Simulation summary

[vdW-DF-cx] MoS₂ (space group C2/m): density ρ = 5.08 g/cm³, E_compound − E_competing phases = 182 meV/atom, Fermi-level density of states = 0.34 per eV per atom [measured: MoS2 (hexagonal, molybdenite, P63/mmc): density = 5.06 g/cm³ (288 K)]